Calculated properties

Formula & Space group & System & Functional & Remark & Result \\
\hline
rhombohedral intermetallic Ca$_3$Cu$_2$Al$_7$ & R-3m, #166 & cell and coordinates from the r²SCAN meta-GGA & HSE06 + Boltzmann transport with a constant mean free path & not checked against measurements & transverse orbital magnetoresistance ratio averaged over three axes for field times mean free path of 100 T nm 2.5 %; transverse orbital magnetoresistance ratio averaged over three axes for field times mean free path of 1000 T nm 55 %; three-axis-averaged longitudinal orbital magnetoresistance at Bλ = 100 T·nm 1.0 %; three-axis-averaged longitudinal orbital magnetoresistance at Bλ = 1000 T·nm 18 % \\
beta-Ga2O3 & C2/m & interstitial Mn & DD-RSH-CAM & a lower state may be missing; a charge may not be stable; this method missed its lab check on levels & zero-phonon line energy E$_{ZPL}$ for capture of an electron by the defect with charge +3 3.83 eV; relaxation energy for electron capture in charge state +3 1.84 eV; luminescence band maximum for radiative capture of an electron by the defect with charge +3 1.99 eV; spectral width of the emission at T = 300 K (e⁻ capture, initial q = +3) 0.90 eV \\
trivalent Si center back-bonded to two Si atoms and one O atom near the Si(001)/SiO$_2$ interface & - & 1.2 Å into the Si from interface 1, total charge 0, reaction: Si-H → bare Si + H in a nearby bond & hybrid DFT (HSE06) & one path at one site in one model; this method missed its lab check & energy barrier from the initial state to the transition state 2.93 eV; activation energy for the reverse reaction, E$_a$,r 0.51 eV; ΔE$_{rxn}$ 2.42 eV \\
gaseous AlMe(nPr) & - & name: methyl(propyl)aluminium & ωB97M-V//ωB97X-D3(BJ) & - & cation relaxation energy (E$_{relaxed}$ − E$_{neutral}$ geometry) -0.96 eV; change in anion energy upon geometry optimization from the neutral structure -0.35 eV \\
bare Si(100), with buckled dimers (p(2×2)) & - & C atom (in C5H7O; bonded to H and 2 C) of reacted acetylacetone (enol) (split into C5H7O (on Si) and OH (on Si)), coverage 0.85 per nm² & r2SCAN+rVV10 & other products may be lower & bond distance R(C–H) 1.09 Å; smallest bonded C–C distance 1.38 Å; d$_{max}$(C–C) 1.42 Å; height above the topmost non-hydrogen atom of the adsorbate-free surface 2.2 Å \\
gas-phase dissociative electron attachment e⁻ + SiF(OMe) → SiF + OCH3⁻ & - & - & CCSD(T)//ωB97X-D3(BJ) & not checked against measurements & E$_{th}$ (thermochemical, 0 K) 3.48 eV \\
gaseous InMe(OtBu) & - & name: (tert-butoxo)(methyl)indium & binary-encounter-Bethe (BEB) theory on Hartree-Fock orbitals with an ωB97M-V threshold & not checked against measurements & total cross section for ionization by electron impact at 8 eV 0.109 Å²; total cross section for ionization by electron impact at 10 eV 0.427 Å²; total cross section for ionization by electron impact at 12 eV 0.978 Å²; total cross section for ionization by electron impact at 15 eV 2.49 Å²; total cross section for ionization by electron impact at 20 eV 6.57 Å²; total cross section for ionization by electron impact at 30 eV 12.5 Å² \\
potarite (PdHg) & P4/mmm & r2SCAN structure & LAK + Boltzmann transport with a constant mean free path & not checked against measurements & transverse orbital magnetoresistance ratio averaged over three axes for field times mean free path of 100 T nm 0.54 %; transverse orbital magnetoresistance ratio averaged over three axes for field times mean free path of 1000 T nm 20 %; three-axis-averaged longitudinal orbital magnetoresistance at Bλ = 100 T·nm 0.12 %; three-axis-averaged longitudinal orbital magnetoresistance at Bλ = 1000 T·nm 2.7 % \\
bare (001) surface of C54-TiSi$_2$ & - & C atom (bonded to 2 H, C and Ga; one of 2 alike) of intact adsorbed GaEt3, surface coverage 0.64 nm⁻² & r2SCAN ΔSCF on r2SCAN+rVV10 geometries & not checked against measurements; the thin slab distorts; the surface is metastable, as it has a lower form; at best metastable, as a reacted form is lower & core-level C 1s binding-energy shift (relative to C bonded to 2 H, C and Ga in gaseous GaEt3, after adding the adsorbate-free surface's work function) -1.90 eV; initial-state part of the C 1s shift (relative to C bonded to 2 H, C and Ga in gaseous GaEt3, after adding the adsorbate-free surface's work function) 0.09 eV; final-state (screening) part of the C 1s shift (relative to C bonded to 2 H, C and Ga in gaseous GaEt3, after adding the adsorbate-free surface's work function) -1.99 eV \\
reaction CH$_2$C(O)CHNCH$_2$O* + O* → CH$_2$C(O)CHNCHO* + OH* on the Cu(111) surface & - & - & harmonic transition-state theory on RPBE//rev-vdW-DF2 & - & log10 of the forward reaction rate per site in s⁻¹ at unit coverages and 200 °C 5.3; log10 of the forward reaction rate per site in s⁻¹ at unit coverages and 300 °C 6.7; log10 of the forward reaction rate per site in s⁻¹ at unit coverages and 400 °C 7.7; log₁₀(k_−1/s⁻¹), reverse step, per site with θ = 1 for each reacting adsorbate, T = 300 °C 2.3 \\
reaction SiHOC(CH3)(CHC(CH3)(O))* → SiOC(CH3)(CHC(CH3)(O))* + H* on Ni/Si-terminated NiSi(010) (axes b < a < c) & - & - & optB88-vdW//rev-vdW-DF2 & not checked against measurements & reaction energy with each species adsorbed separately -0.22 eV \\
h-BN-like GaN with 25% Sc substitution on the cation sublattice, layers constrained to be planar & - & epitaxially strained to the (0001) plane of the wurtzite phase at -1% biaxial strain, single Ga$_{36}$Sc$_{12}$N$_{48}$ SQS & DFT-PBEsol & not checked against measurements & cell length a 3.236 Å; lattice parameter c 4.989 Å \\
amorphous phase of In-Ga-Zn-O with 4:2:3 cation stoichiometry & - & In atom (neighbours O at 2.03, 2.16, 2.28, 2.34 and 2.38 Å; H at 1.87 Å; nearest metal In at 3.17 Å; 1.87 Å from the defect) at interstitial H (charge -1; as H on metal; nearest metals In at 1.9 Å, In at 1.9 Å, Ga at 2.8 Å, Ga at 2.9 Å and In at 3.2 Å) & r2SCAN ΔSCF & not checked against measurements; a learned potential made the glass; usually not the lowest form at this charge; without the cell's charged background, about 0.2 eV higher per unit of positive charge & In 3d XPS binding energy shift vs. the mean over In atoms in the defect-free film 0.06 eV \\
zinc blende Al0.67Sc0.33N with Ga on 8.33% of the cation sites & - & stress-free, one quasi-random Al28Sc16Ga4N48 cell & r2SCAN+rVV10 & - & Bader charge of Al (average) 2.48 e; Bader charge of Sc (average) 1.87 e; Bader charge of Ga (average) 1.60 e; Bader charge of N (average) -2.20 e \\
electron-impact ion-pair formation from gas-phase AlCl(AsH$_3$) producing AlCl⁻ and AsH$_3$⁺ & - & - & PBE0-D3(BJ)//ωB97X-D3(BJ) & not checked against measurements & E$_{th}$ (thermochemical, 0 K) 9.56 eV \\
Ta segregated at the Σ5 (310)[001] symmetric tilt grain boundary in fcc Rh & - & solute swapped for a Rh atom 0.6 Å from the plane of the boundary, one per 0.91 nm² of boundary area & DFT (r2SCAN) & this method missed its lab check & energy of the segregated solute minus that of the solute on a substitutional site in bulk Rh 0.33 eV \\
gallium phosphide (GaP) & - & Ru substitutional on Ga, total magnetic moment 2 μB for q = -1 and 3 μB for q = -2 & hybrid DFT (HSE06) & the spin is unsure & ε(-/2-) − E$_v$ 1.85 eV; E$_c$ − ε(-/2-) 0.41 eV \\
product-side complex on the gas-phase ligand-exchange pathway from GeCl$_4$ + Al(CH$_3$)$_3$ to GeCl$_3$CH$_3$ + Al(CH$_3$)$_2$Cl & - & multiplicity = 1 & ωB97X-D3(BJ) & - & separation of the aluminum and chlorine atoms between which the reaction forms a bond 2.15 Å; Al–Cl Mayer BO (bond made in the reaction) 1.01 \\
pristine Ge(100) with tilted dimers in a p(2×2) arrangement & - & reaction SiH2Cl2 → SiH2Cl* + Cl*, 1.28 nm² supercell & optB88-vdW//r2SCAN+rVV10 & r2SCAN+rVV10 missed its lab check on barriers; a lower path may exist & activation energy E$_a$ referenced to the adsorbed state 0.35 eV; apparent barrier (transition state vs. separated reactants) -0.14 eV \\
reaction [Ni(OH)(H$_2$O)$_5$]⁺(aq) ⇌ [Ni(OH)$_2$(H$_2$O)$_4$](aq) + H⁺(aq) & - & - & PBE0-D3(BJ)/SMD//B3LYP-D4 with no outer waters and a literature proton hydration energy & the same calculation in ωB97M-V/SMD missed its lab check; the method's mean absolute error on like measurements is 4.1 log units & pKa value at 25 °C 15.8 \\
zinc-blende GaSb & F-43m & As on Sb's site & hybrid DFT (HSE06) & - & single stable charge state of the dopant 0.00 e \\
amorphous Ni$_{50}$Zr$_{50}$ with one Ni atom replaced by Cu & - & average over sites & RPBE on r2SCAN geometries & the same calculation in r2SCAN missed its lab check; a learned potential made the glass; only 1 site gave a value; sites were chosen for an easy hop of the host's atom & Q − Q$_{self}$ for the vacancy hop, with Ni as the self-diffusing atom (barrier difference less binding) -0.03 eV \\
gaseous Ru(cod)(CO) & - & name: carbonyl(1,5-cyclooctadiene)ruthenium & binary-encounter-Bethe (BEB) theory on Hartree-Fock orbitals with an ωB97M-V threshold & not checked against measurements; Hartree-Fock's electronic state may differ from DFT's & total cross section for ionization by electron impact at 50 eV 26.8 Å²; total cross section for ionization by electron impact at 70 eV 28.5 Å²; total cross section for ionization by electron impact at 100 eV 27.9 Å²; total cross section for ionization by electron impact at 200 eV 22.4 Å²; total cross section for ionization by electron impact at 500 eV 13.3 Å²; total cross section for ionization by electron impact at 1000 eV 8.07 Å² \\
aq. reaction producing SiH$_3$(CH$_3$) + SiF(OH)(CH$_2$SiH$_3$)$_2$ from SiF(CH$_2$SiH$_3$)$_3$ + H$_2$O & - & 1 M undissociated species in pure water, implicit solvent only & r2SCAN-D4/SMD//B3LYP-D4 & checked against only a few measurements & free energy of reaction ΔG$_r$ (T = 25 °C) -101.2 kJ/mol \\